orthorhombic NiSi (nickel monosilicide) (space group Pnma), (101) surface plane, MnP-type structure, axes b < a < c, 18.8 Å slab, relaxed in the 1×1 cell, cut between atomic planes 0.71 Å apart, with Si outermost on both sides, for the Ni atom 0.68 Å below the outermost atom | r2SCAN | outward displacement from the ideal bulk position: -0.08 Å | in-plane displacement from the bulk position: 0.04 Å | Bader effective charge Q: -0.33 e | minimum Ni-Si distance: 2.299 Å
Mo(NH3)F* → MoF* + NH3* on the Mo/N-terminated β-Mo2N(001) surface | harmonic transition-state theory on r2SCAN+rVV10//rev-vdW-DF2 (remark: the same calculation in rev-vdW-DF2 missed its lab check on barriers; the program warned about an electronic state) | log10 of the site-normalized backward rate constant in s⁻¹ at unit coverages, 300 °C: 6.9
one Kr atom on free-standing graphene with a six-atom hole (one ring) | r2SCAN+rVV10 | ΔE_ZPE from the free gas to the transition state for permeation: 0.013 eV
the first intermediate in the aqueous cleavage of the Si-Ge bond of SiH2(OH)-GeH3 (a cluster model of SiGe) by OH⁻, 3 further explicit waters, etchant at 1 mol/L, associative path; at this point: adduct | ωB97M-V/SMD//B3LYP-D4 | WBI(Si–Ge_leaving): 0.70 | charge of the central Si in Knizia's intrinsic atomic orbital scheme: 1.09 e | IAO charge on the leaving Ge: -0.03 e
gas-phase dissociative ionization e⁻ + BHMe → BH + CH3⁺ + 2 e⁻ | ωB97M-V//ωB97X-D3(BJ) (remark: not checked against measurements) | minimum energy thermochemically required for the reaction at 0 K: 13.30 eV
gaseous Ta((CH3)3CNH)(N(CH3)2)3(NH2NH) | ωB97X-D3(BJ) | μ_tot: 2.02 D
sapphire (alumina), F–vacancy complex (F_{O}–V_{Al}), charge -1, spin 1/2, about C1 symmetry, nucleus: F with 3 Al at 1.84 to 2.05 Å, part of the defect, 3.1 Å from the atom with the most spin | PBEsol on HSE06 geometries (remark: in a test radical the isotropic part was over 25% off the all-electron value) | isotropic part of the fluorine-19 hyperfine coupling: -3.39 MHz | ¹⁹F dipolar hyperfine coupling T (A∥ = A_iso + 2T): 1.82 MHz
amorphous In-Ga-O with In:Ga = 1:1, In atom (bonded to 5 O; 3.65 Å from the defect) at an O vacancy (charge +2; the missing O was bonded to 2 In and 1 Ga; nearest metals In at 2.2 Å, In at 2.2 Å, Ga at 2.3 Å, Ga at 3.5 Å and Ga at 3.5 Å) | r2SCAN (remark: not checked against measurements; a learned potential made the glass; without the cell's charged background, about 0.2 eV higher per unit of positive charge; with the core hole its sign may differ) | initial-state ΔBE(In 1s) vs. the In mean in the defect-free film: 0.19 eV | In 1s binding energy shift without final-state effects, relative to the same atom in the absence of the defect: 0.12 eV